DFT results

molybdenum diarsenide (C2/m, #12) (r2SCAN structure, axes b < c < a) was studied in r2SCAN + Boltzmann transport with a constant mean free path (remark: this method missed its lab check; the bands' parts of the mean Hall coefficient nearly cancel, so unequal scattering could change even its sign; so anisotropic that a polycrystal's value can lie far from the mean), where its single-band carrier concentration at 295 K from the absolute value of the mean R_H equals 2.64 ×10²² cm⁻³ and its Hall mobility at 295 K normalized to a 1 nm mean free path equals 0.885 cm²/(V s). C on the In site in ZB indium monophosphide (charge +1) was studied in r²SCAN, where its C–P interatomic distance (4 closest P neighbours) equals 1.99 Å and its force constant k of the C–P stretch (4 nearest P atoms) equals 3.5 eV/Å². Within r²SCAN, magnesium difluoride(1 1 0) surface (P42/mnm, #136) (rutile-type structure, 16.3 Å slab, relaxed in the 1×1 cell, cut between atomic planes 0.69 Å apart, with F outermost on both sides) (remark: on a k-mesh that may miss the band edges) is found to have a computed slab band gap including surface states of 6.93 eV. Within B2GP-PLYP-D3(BJ)//ωB97X-D3(BJ), dissociative electron attachment to gas-phase IrF(NH2) yielding F⁻ and Ir(NH2) (remark: not checked against measurements; a ground state's spin is unsure; spin-contaminated) is found to have a thermochemical threshold at 0 K of 1.27 eV.